Relaxed structures from a DFT study of HCHO adsorbed on Al/Cu-terminated θ-CuAl2(101)

They can include metastable forms and reference structures, such as a clean host or a free molecule. Learned potentials proposed many of the starting structures, and made any amorphous part.

A slab (Al48CCu24H2O), relaxed in rev-vdW-DF2 with the first 30 atoms held:
76
Lattice="12.0884 0 0 -3.0221 11.6434 0 0 0 22.5" pbc="T T F"
Al 3.979 2.763 6
Al 10.023 2.763 6
Al 0.957 6.644 6
Al 7.001 6.644 6
Al -2.065 10.525 6
Al 3.979 10.525 6
Cu 0 1.254 6.348
Cu 6.044 1.254 6.348
Cu 3.022 5.135 6.348
Cu 9.066 5.135 6.348
Cu 0 9.016 6.348
Cu 6.044 9.016 6.348
Al 0.957 3.626 6.696
Al 7.001 3.626 6.696
Al 3.979 7.507 6.696
Al 10.023 7.507 6.696
Al 0.957 11.388 6.696
Al 7.001 11.388 6.696
Al 2.065 1.235 7.896
Al 8.11 1.235 7.896
Al -0.957 5.116 7.896
Al 5.088 5.116 7.896
Al 2.065 8.997 7.896
Al 8.11 8.997 7.896
Cu 3.022 3.607 8.244
Cu 9.066 3.607 8.244
Cu 0 7.488 8.244
Cu 6.044 7.488 8.244
Cu 3.022 11.369 8.244
Cu 9.066 11.369 8.244
Al 5.056 2.073 8.607
Al 11.124 2.083 8.623
Al 2.055 5.974 8.585
Al 8.087 5.956 8.582
Al 5.062 9.848 8.586
Al -0.957 9.855 8.588
Al 0.97 3.6 9.729
Al 7.008 3.567 9.739
Al 10.011 7.459 9.725
Al 4.004 7.439 9.753
Al 0.994 11.32 9.784
Al 7.004 11.318 9.758
Cu 9.04 2.036 10.149
Cu -0.035 5.936 10.113
Cu 6.025 5.918 10.132
Cu 9.06 9.82 10.143
Cu 3.014 2.024 10.195
Cu 3.017 9.796 10.153
Al 4.001 4.308 10.538
Al 9.994 4.407 10.484
Al 1.003 8.208 10.454
Al 6.997 8.269 10.491
Al 0.99 0.51 10.552
Al 6.893 0.53 10.599
Al 8.063 5.908 11.649
Al -0.991 9.648 11.609
Al 5.041 9.77 11.627
Al 11.102 2.054 11.694
Al 1.995 5.844 11.653
Al 5.028 2.073 11.9
Cu 3.055 0.219 12.033
Cu 9.091 0.441 12.024
Cu 6.115 4.339 12.024
Cu -0.071 4.374 11.996
Cu 3.084 8.112 12.013
Cu 9.053 8.199 12.019
Al 7.755 2.569 12.336
Al 1.767 2.855 12.285
Al -1.349 6.473 12.32
Al 7.688 10.279 12.341
Al 4.704 6.353 12.35
Al 1.623 10.029 12.402
O 4.049 1.55 13.333
C 2.976 2.378 13.844
H 3.389 3.297 14.3
H 2.45 1.817 14.633

A slab (Al48CCu24H2O), relaxed in rev-vdW-DF2 with the first 30 atoms held:
76
Lattice="12.0884 0 0 -3.0221 11.6434 0 0 0 22.5" pbc="T T F"
Al 3.979 2.763 6
Al 10.023 2.763 6
Al 0.957 6.644 6
Al 7.001 6.644 6
Al -2.065 10.525 6
Al 3.979 10.525 6
Cu 0 1.254 6.348
Cu 6.044 1.254 6.348
Cu 3.022 5.135 6.348
Cu 9.066 5.135 6.348
Cu 0 9.016 6.348
Cu 6.044 9.016 6.348
Al 0.957 3.626 6.696
Al 7.001 3.626 6.696
Al 3.979 7.507 6.696
Al 10.023 7.507 6.696
Al 0.957 11.388 6.696
Al 7.001 11.388 6.696
Al 2.065 1.235 7.896
Al 8.11 1.235 7.896
Al -0.957 5.116 7.896
Al 5.088 5.116 7.896
Al 2.065 8.997 7.896
Al 8.11 8.997 7.896
Cu 3.022 3.607 8.244
Cu 9.066 3.607 8.244
Cu 0 7.488 8.244
Cu 6.044 7.488 8.244
Cu 3.022 11.369 8.244
Cu 9.066 11.369 8.244
Al 5.045 2.076 8.589
Al 11.149 2.103 8.625
Al 2.042 5.956 8.597
Al 8.069 5.958 8.576
Al -0.987 9.835 8.571
Al 5.063 9.841 8.588
Al 6.998 3.556 9.746
Al 3.989 7.452 9.737
Al 10.008 7.455 9.714
Al 0.975 11.299 9.712
Al 7.001 11.332 9.749
Al 0.987 3.605 9.817
Cu 9.046 2.043 10.139
Cu 6.016 5.912 10.133
Cu 3.004 9.786 10.139
Cu 9.034 9.798 10.139
Cu 2.996 2.044 10.171
Cu 0.003 5.931 10.184
Al 0.986 0.423 10.488
Al 7.002 0.484 10.489
Al 3.907 4.415 10.536
Al 9.967 4.414 10.492
Al 0.99 8.19 10.55
Al 6.962 8.276 10.495
Al 5.035 1.967 11.619
Al -1.006 9.677 11.638
Al 11.05 1.964 11.651
Al 8.023 5.914 11.659
Al 5.024 9.77 11.671
Cu 3.066 0.319 11.949
Al 2.022 5.893 11.875
Cu 9.056 0.426 12.026
Cu -0.228 4.296 12.041
Cu 6.047 4.292 12.012
Cu 3.07 8.185 12.038
Cu 9.002 8.22 12.024
Al 1.629 2.379 12.272
Al 7.678 2.499 12.336
Al 4.744 6.442 12.3
Al -1.399 6.535 12.278
Al 1.685 10.241 12.342
Al 7.689 10.311 12.34
O 1.353 4.934 13.264
C 1.963 3.712 13.764
H 3.04 3.864 13.961
H 1.469 3.445 14.711

A slab (Al48CCu24H2O), relaxed in rev-vdW-DF2 with the first 30 atoms held:
76
Lattice="12.0884 0 0 -3.0221 11.6434 0 0 0 22.5" pbc="T T F"
Al 3.979 2.763 6
Al 10.023 2.763 6
Al 0.957 6.644 6
Al 7.001 6.644 6
Al -2.065 10.525 6
Al 3.979 10.525 6
Cu 0 1.254 6.348
Cu 6.044 1.254 6.348
Cu 3.022 5.135 6.348
Cu 9.066 5.135 6.348
Cu 0 9.016 6.348
Cu 6.044 9.016 6.348
Al 0.957 3.626 6.696
Al 7.001 3.626 6.696
Al 3.979 7.507 6.696
Al 10.023 7.507 6.696
Al 0.957 11.388 6.696
Al 7.001 11.388 6.696
Al 2.065 1.235 7.896
Al 8.11 1.235 7.896
Al -0.957 5.116 7.896
Al 5.088 5.116 7.896
Al 2.065 8.997 7.896
Al 8.11 8.997 7.896
Cu 3.022 3.607 8.244
Cu 9.066 3.607 8.244
Cu 0 7.488 8.244
Cu 6.044 7.488 8.244
Cu 3.022 11.369 8.244
Cu 9.066 11.369 8.244
Al 5.039 2.078 8.61
Al 11.102 2.078 8.581
Al 2.052 5.964 8.591
Al 8.086 5.97 8.587
Al -0.994 9.826 8.566
Al 5.067 9.848 8.586
Al 0.905 3.584 9.731
Al 3.993 7.448 9.746
Al 10.017 7.473 9.739
Al 0.977 11.288 9.692
Al 7.012 3.565 9.753
Al 7.004 11.333 9.782
Cu 9.061 2.033 10.142
Cu 6.023 5.922 10.14
Cu -0.019 5.952 10.117
Cu 3 9.781 10.146
Cu 2.939 2.035 10.191
Cu 9.037 9.828 10.168
Al 9.993 4.468 10.443
Al 6.991 0.471 10.505
Al 3.965 4.397 10.494
Al 1.004 8.219 10.475
Al 6.979 8.27 10.495
Al 1.018 0.433 10.608
Al 5.061 2.043 11.61
Al -0.964 9.669 11.6
Al 1.976 5.839 11.734
Al 8.046 5.901 11.662
Al 4.993 9.714 11.662
Cu 3.237 0.318 11.939
Al 10.815 2.219 11.927
Cu 9.001 0.405 12.041
Cu 6.082 4.317 12.023
Cu -0.093 4.395 11.987
Cu 3.043 8.109 12.025
Cu 9.054 8.211 12.038
O 0.147 1.036 12.213
Al 1.93 3.015 12.278
Al 4.716 6.393 12.344
Al -1.359 6.48 12.335
Al 7.699 2.52 12.358
Al 1.694 10.137 12.391
Al 7.601 10.222 12.378
C 1.07 1.475 13.303
H 1.628 0.578 13.633
H 0.444 1.804 14.15

A slab (Al48CCu24H2O), relaxed in rev-vdW-DF2 with the first 30 atoms held:
76
Lattice="12.0884 0 0 -3.0221 11.6434 0 0 0 22.5" pbc="T T F"
Al 3.979 2.763 6
Al 10.023 2.763 6
Al 0.957 6.644 6
Al 7.001 6.644 6
Al -2.065 10.525 6
Al 3.979 10.525 6
Cu 0 1.254 6.348
Cu 6.044 1.254 6.348
Cu 3.022 5.135 6.348
Cu 9.066 5.135 6.348
Cu 0 9.016 6.348
Cu 6.044 9.016 6.348
Al 0.957 3.626 6.696
Al 7.001 3.626 6.696
Al 3.979 7.507 6.696
Al 10.023 7.507 6.696
Al 0.957 11.388 6.696
Al 7.001 11.388 6.696
Al 2.065 1.235 7.896
Al 8.11 1.235 7.896
Al -0.957 5.116 7.896
Al 5.088 5.116 7.896
Al 2.065 8.997 7.896
Al 8.11 8.997 7.896
Cu 3.022 3.607 8.244
Cu 9.066 3.607 8.244
Cu 0 7.488 8.244
Cu 6.044 7.488 8.244
Cu 3.022 11.369 8.244
Cu 9.066 11.369 8.244
Al 5.073 2.092 8.585
Al 11.112 2.08 8.584
Al 2.069 5.981 8.592
Al 8.092 5.969 8.583
Al -0.984 9.834 8.607
Al 5.054 9.836 8.612
Al 0.952 3.58 9.734
Al 7.027 3.553 9.745
Al 0.938 11.35 9.709
Al 7.012 11.329 9.737
Al 4.013 7.449 9.784
Al 10.03 7.44 9.756
Cu 9.05 2.03 10.138
Cu 2.989 2.055 10.117
Cu 0.005 5.946 10.148
Cu 6.047 5.905 10.139
Cu 2.989 9.809 10.201
Cu 9.038 9.802 10.155
Al 7.017 0.444 10.525
Al 0.931 0.52 10.492
Al 4.016 4.334 10.46
Al 10.03 4.382 10.495
Al 1.006 8.286 10.578
Al 6.91 8.284 10.565
Al 2.056 5.828 11.612
Al 8.072 5.887 11.624
Al 5.004 1.987 11.667
Al 11.074 2.008 11.661
Al -0.955 9.81 11.678
Al 4.973 9.764 11.889
Cu 9.1 0.417 12.02
Cu 2.953 0.489 11.999
Cu 6.115 4.235 12.008
Cu 0.003 4.326 12.02
Cu 9.087 8.202 12.021
Cu 3.177 8.082 12.077
Al 1.653 2.572 12.326
Al -1.364 6.413 12.336
Al 7.717 10.302 12.333
Al 1.89 10.821 12.31
Al 7.721 2.462 12.351
Al 4.69 6.187 12.352
C 3.736 9.411 13.722
O 2.769 10.432 13.761
H 3.388 8.51 14.27
H 4.654 9.715 14.269

A slab (Al48CCu24H2O), relaxed in rev-vdW-DF2 with the first 30 atoms held:
76
Lattice="12.0884 0 0 -3.0221 11.6434 0 0 0 22.5" pbc="T T F"
Al 3.979 2.763 6
Al 10.023 2.763 6
Al 0.957 6.644 6
Al 7.001 6.644 6
Al -2.065 10.525 6
Al 3.979 10.525 6
Cu 0 1.254 6.348
Cu 6.044 1.254 6.348
Cu 3.022 5.135 6.348
Cu 9.066 5.135 6.348
Cu 0 9.016 6.348
Cu 6.044 9.016 6.348
Al 0.957 3.626 6.696
Al 7.001 3.626 6.696
Al 3.979 7.507 6.696
Al 10.023 7.507 6.696
Al 0.957 11.388 6.696
Al 7.001 11.388 6.696
Al 2.065 1.235 7.896
Al 8.11 1.235 7.896
Al -0.957 5.116 7.896
Al 5.088 5.116 7.896
Al 2.065 8.997 7.896
Al 8.11 8.997 7.896
Cu 3.022 3.607 8.244
Cu 9.066 3.607 8.244
Cu 0 7.488 8.244
Cu 6.044 7.488 8.244
Cu 3.022 11.369 8.244
Cu 9.066 11.369 8.244
Al 5.082 2.093 8.595
Al 11.113 2.079 8.59
Al 2.06 5.974 8.575
Al 8.104 5.965 8.583
Al -0.965 9.837 8.612
Al 5.046 9.836 8.592
Al 0.964 3.579 9.747
Al 7.003 11.319 9.745
Al 0.95 11.361 9.716
Al 7.033 3.551 9.768
Al 3.994 7.446 9.769
Al 10.037 7.442 9.762
Cu 2.999 2.049 10.117
Cu 9.055 2.034 10.142
Cu -0.005 5.934 10.144
Cu 6.054 5.898 10.13
Cu 9.058 9.805 10.146
Cu 2.98 9.812 10.205
Al 0.934 0.519 10.49
Al 6.996 0.487 10.514
Al 4.032 4.315 10.484
Al 10.029 4.377 10.505
Al 7.027 8.233 10.507
Al 1.001 8.266 10.559
Al 2.056 5.838 11.579
Al 5.081 9.765 11.59
Al 5 1.956 11.716
Al 11.074 2.007 11.67
Al 8.071 5.873 11.655
Al -0.978 9.793 11.672
Cu 9.1 0.416 12.028
Cu 2.961 0.475 11.991
Cu 0.016 4.319 12.027
Cu 6.094 4.25 12.031
Cu 9.101 8.193 12.033
Cu 3.175 8.137 12.097
Al 1.662 2.555 12.337
Al 4.726 6.287 12.311
Al -1.357 6.399 12.347
Al 7.734 10.291 12.34
Al 1.757 10.594 12.33
Al 7.708 2.467 12.361
O 2.302 10.096 13.905
C 2.979 8.879 13.991
H 2.371 8.106 14.494
H 3.953 8.987 14.493
